Q: What does PET-OMAD-S (machine-learned potential) give for B4PN3 (space group P-43m)?
A: The bulk modulus B is 280 GPa.